DFT results

[DD-RSH-CAM] KC2N2I (#12), uniaxially strained by +2% along [010], zero transverse strain: computed electronic band gap = 7.97 eV